DFT results

Calculations on an In–H defect pair (In_Hf–H_i) in baddeleyite-type hafnium dioxide (net spin 1 μB at charge +1 and 0 μB at charge 0) with HSE06 (remark: such barriers missed their lab check, and real ones can be far lower) yield a classical capture barrier from the configuration-coordinate curves (electron capture at charge +1) of 1.68 eV.